Computed values

[r²SCAN] C11H15N3O6 (P-1): r2SCAN E_g w/o SOC = 1.79 eV
[r²SCAN] Rb2C6O4Br2·2H2O (P21/c): r2SCAN E_g w/o SOC = 1.55 eV
[r²SCAN] C11H12FIN4O3 (P1): r2SCAN E_g w/o SOC = 3.12 eV
[r²SCAN] Al2Se2S (I41md): r2SCAN E_g w/o SOC = 3.09 eV
[r²SCAN] NH4LiBeF4 (Pna21): r2SCAN E_g w/o SOC = 7.65 eV
[r²SCAN] TiHfK2O5 (Cmc21): r2SCAN E_g w/o SOC = 4.07 eV
[r²SCAN] SnAl2S4 (Cccm): r2SCAN E_g w/o SOC = 2.26 eV
[r²SCAN] C16H19NO3 (P-1): r2SCAN E_g w/o SOC = 3.80 eV
[r²SCAN] ordered Sr0.625Ca0.375Te (R-3m): r2SCAN E_g w/o SOC = 2.03 eV
[r²SCAN] PbCaNa2Cl6 (R3): r2SCAN E_g w/o SOC = 4.78 eV
[r²SCAN] RbCeAgS3 (Cmcm): r2SCAN E_g w/o SOC = 1.06 eV
[r²SCAN] C28H32O4S2 (P-1): r2SCAN E_g w/o SOC = 1.37 eV